HSE06-D3(BJ)//r²SCAN+rVV10 predicts that the etch reaction LiF(s) + HCOOH(g) → Li(HCOO)(g) + HF(g) of LiF (bulk) in Fm-3m (remark: only r2SCAN+rVV10 has a lab check's verdict) has a ΔE_rxn per atom removed (overall reaction) of 2.67 eV.